1. adsorbate-free Co(0001), Si atom (in C6H15NSi; bonded to H and N, and to 3 Co of the surface) of reacted SiH3(NiPr2) (split into C6H15NSi (on Co) and 2 × H (on Co)), coverage 1.19 per nm²: RPBE ΔSCF on r2SCAN+rVV10 geometries (remark: not checked against measurements; other products may be lower) Si 2p3/2 XPS chemical shift vs. Si bonded to 3 H and N in the free SiH3(NiPr2) molecule, corrected by adding the work function of the surface without the adsorbate -1.81 eV
2. α-cristobalite SiO2(101) with 4.9 single silanols per nm², Si atom (in C6H16NSi; bonded to N and 2 C, and to O of the surface) of the adsorbed product of the step O-H* + SiMe3(NEt2) → O-SiMe2(NEt2)* + CH4, coverage 0.61 per nm²: r2SCAN ΔSCF on r2SCAN+rVV10 geometries (remark: not checked against measurements; the product may have lower forms) core-level Si 2p3/2 binding-energy shift (relative to Si bonded to N and 3 C in gaseous SiMe3(NEt2)) 1.16 eV, initial-state part of the Si 2p3/2 shift (relative to Si bonded to N and 3 C in gaseous SiMe3(NEt2)) 1.62 eV, final-state (screening) part of the Si 2p3/2 shift (relative to Si bonded to N and 3 C in gaseous SiMe3(NEt2)) -0.46 eV
3. a-Al2O3 (7.2 OH/nm²), Si atom (in Cl2HSi; bonded to H and 2 Cl, and to O of the surface) of reacted SiHCl3 (split into Cl2H2OSi (with OH from the slab, with no bond to the surface) and Cl (on Al)), coverage 0.90 per nm²: HSE06 ΔSCF on r2SCAN+rVV10 geometries (remark: not checked against measurements; one small patch, and a learned potential made the glass; the surface is metastable, as it has a lower form; other products may be lower) Si 2p3/2 CLS (ref. Si bonded to H and 3 Cl in SiHCl3 gas) -1.53 eV
4. a-InGaZnO4 (6.9 OH/nm²), Si atom (in Cl2HSi; bonded to H and 2 Cl, and to O of the surface) of reacted SiHCl3 (split into Cl2HSi (on O) and Cl (on Ga)), coverage 0.86 per nm²: PBEsol ΔSCF on r2SCAN+rVV10 geometries (remark: not checked against measurements; one small patch, and a learned potential made the glass; the surface is metastable, as it has a lower form; other products may be lower) Si 2p3/2 CLS (ref. Si bonded to H and 3 Cl in SiHCl3 gas) -1.70 eV